Task: estimate the DFT (r2SCAN) result for Na3TlF7 (space group No. 8).
Answer: magnetisation 0.078 T and spin polarisation at Fermi level -100 %

Task: estimate the DFT (r2SCAN) result for SrMg3Ag2 (space group No. 12).
Answer: mean Bader charge (Sr) 1.38 e, mean Bader charge (Mg) 1.20 e and mean Bader charge (Ag) -2.49 e

Q: What does DFT (r2SCAN) give for Ag3Mn3VS8 (space group No. 166)?
A: The mean Bader charge (Ag) is 0.55 e, the mean Bader charge (Mn) is 1.33 e, the mean Bader charge (V) is 1.59 e and the mean Bader charge (S) is -0.90 e.

Q: What does DFT (r2SCAN) give for CaCuAu4Ga2 (space group No. 166)?
A: The absorption of a small sphere in water (400 to 700 nm) is 22 μm²/μm³ and the absorption of a small sphere in water (700 to 1350 nm) is 2.9 μm²/μm³.